Simulation summary

When an O atom (bonded to 1 In, 1 Ga and 1 Zn at 1.82 to 2.10 Å) in melt-quenched amorphous InGaZnO4 (quench rate 270 K/ps) (quenched, defect-free, sample ID 5) is calculated with HSE06 on r2SCAN geometries (remark: such values missed their lab check; a learned potential made the glass), the C_Q(¹⁷O) is 5.60 MHz.